When the etch step (*Si)3Si• + CH3F(g) → (*Si)3SiF + CH3(g) (the dangling bond taking F from CH3F) on Si(111):H (1 H per top Si) (simulation box with 1.15 nm² in-plane area) is calculated with r²SCAN+rVV10 (remark: its k-points omit Γ, so the gap may be too wide), the highest occupied level of the slab relative to the vacuum level before reaction is -5.06 eV, the slab LUMO energy vs. vacuum before the reaction step is -3.96 eV and the highest occupied energy level of the slab relative to vacuum after the reaction step and removal of any gaseous product is -5.25 eV.
When the etch step (*N)2(*NH)SiF + HF(g) → (*N)2SiF2···*NH2 (HF adding across the Si-N back bond (to *NH); biaxially strained by -4%) on NH$_{2}$/NH-terminated β-Si$_{3}$N$_{4}$(0001) (6.0 NH$_{2}$/nm², 6.0 NH/nm²) (simulation box with 1.38 nm² in-plane area) is calculated with r²SCAN+rVV10, the highest occupied level of the slab relative to the vacuum level before reaction is -4.30 eV, the slab LUMO energy vs. vacuum before the reaction step is -0.59 eV and the change in surface-normal dipole per cell at the TS vs. the pre-reaction surface (outward positive) is -0.20 e Å.
We ran HSE06-D3(BJ)//r²SCAN+rVV10 on the ZnF$_{2}$ surface with (110) orientation (periodic surface cell, 1.65 nm² in area) and found that its slab VBM vs. vacuum is -9.63 eV and its vacuum-aligned CBM energy of the slab is -4.08 eV.
When the etch step (*O)2SiF2 + CF4(g) → (*O)SiF3 + *OCF3 (CF4 breaking the Si-O back bond) on α-quartz SiO$_{2}$(0001) at a coverage of 9.7 F nm⁻² (simulation box with 1.44 nm² in-plane area) is calculated with r²SCAN+rVV10 (remark: one edge is a state of the slab's back), the highest occupied level of the slab relative to the vacuum level before reaction is -9.36 eV and the slab LUMO energy vs. vacuum before the reaction step is -2.79 eV.
We ran r²SCAN+rVV10 on the etch step (*Ge)(*GeH)(*Si)SiF + HF(g) → (*GeH)(*Si)SiF2 + *GeH (HF breaking the Si-Ge back bond) on (2×1) Si$_{0.5}$Ge$_{0.5}$(100) with one hydrogen atom chemisorbed on each atom of the surface dimers (attack on the 2.39 Å bond of Si, initial distances to F, Si, Ge and Ge of 1.61, 2.36, 2.39 and 2.46 Å respectively, 1.22 nm² slab cell) (remark: its k-points omit Γ, so the gap may be too wide; one random arrangement of the alloy) and found that its highest occupied level of the slab relative to the vacuum level before reaction is -5.23 eV and its slab LUMO energy vs. vacuum before the reaction step is -3.60 eV.
We ran HSE06//r²SCAN+rVV10 on initially unmodified, bare monoclinic ZrO$_{2}$($\bar{1}$11) in which 1.5 O per square nanometre have each given way to 2 F (periodic surface cell, 1.33 nm² in area) and found that its slab VBM vs. vacuum is -7.68 eV and its vacuum-aligned CBM energy of the slab is -2.49 eV.
When a full inhibitor layer of butylphosphonic acid (bound by BuPO3H2 + OH* → PC4H10O3* + H2O) on amorphous Al$_{2}$O$_{3}$ with 7.2 OH per 100 Å² of surface (supercell area 1.11 nm², surface density 5.4 molecules per nm²) is calculated with r²SCAN+rVV10 (remark: one patch of a glass that a learned potential made; the slab has a lower form), the HOMO level of the slab relative to vacuum is -6.36 eV and the slab CBM position on the absolute (vacuum) energy scale is -1.65 eV.
We ran r²SCAN+rVV10 on the etch step (*Ge)2GeF2 + F2(g) → (*Ge)GeF3 + *GeF (F2 breaking the Ge-Ge back bond; once the site has reacted with 1 HF) on Ge(100)-(2×1):H with one H per dimer atom (simulation box with 1.28 nm² in-plane area) (remark: its k-points omit Γ, so the gap may be too wide) and found that its highest occupied level of the slab relative to the vacuum level before reaction is -5.26 eV, its slab LUMO energy vs. vacuum before the reaction step is -3.79 eV, its highest occupied energy level of the slab relative to vacuum after the reaction step and removal of any gaseous product is -5.58 eV and its vacuum-aligned lowest unoccupied level of the product slab, free of gaseous products is -4.06 eV.
We ran r²SCAN+rVV10 on a full inhibitor layer of ethanol (bound by EtOH + OH* → C2H5O* + H2O) on amorphous TiO$_{2}$ with 4.1 OH per 100 Å² of surface (supercell area 1.46 nm², surface density 4.1 molecules per nm²) (remark: one patch of a glass that a learned potential made; sensitive to the site) and found that its HOMO level of the slab relative to vacuum is -6.23 eV and its slab CBM position on the absolute (vacuum) energy scale is -3.24 eV.
We ran r²SCAN+rVV10 on a full inhibitor layer of aniline (bound by aniline + NH2* → C6H6N* + NH3) on aminated monoclinic HfO2(001), with 3.8 bridging NH2 and 3.8 bridging OH per nm² (1.06 nm² cell, 3.8 molecules per nm²) (remark: the slab has a lower form) and found that its HOMO level of the slab relative to vacuum is -5.36 eV and its slab CBM position on the absolute (vacuum) energy scale is -2.59 eV.
We ran r²SCAN+rVV10 on the etch step (*C)3SiH + HCl(g) → (*C)3SiCl + H2(g) (HCl replacing H) on 4H-SiC(0001) slab whose top-layer Si atoms are each capped with a single H (simulation box with 0.98 nm² in-plane area) (remark: on the hexagonally stacked one of this polytype's two terraces) and found that its highest occupied energy level of the slab relative to vacuum after the reaction step and removal of any gaseous product is -6.28 eV, its vacuum-aligned lowest unoccupied level of the product slab, free of gaseous products is -3.45 eV and its change in supercell dipole along the outward surface normal, from the pre-reaction surface to the post-reaction surface free of gaseous products is -0.08 e Å.
We ran r²SCAN+rVV10 on surface-fluorinated wurtzite ZnO(10$\bar{1}$0), θ(F) = 11.9 nm⁻² (periodic surface cell, 1.34 nm² in area) (remark: the surface is metastable, as it has a lower form) and found that its slab VBM vs. vacuum is -7.93 eV and its vacuum-aligned CBM energy of the slab is -6.14 eV.
When fluorinated bixbyite In2O3(111), with 3.4 bridging F per nm², after replacing 2.3 O per nm² by 2 F each (1.78 nm² cell) is calculated with r²SCAN+rVV10 (remark: a rebuilt layer, which a real surface needn't reach), the slab VBM vs. vacuum is -7.56 eV and the vacuum-aligned CBM energy of the slab is -5.72 eV.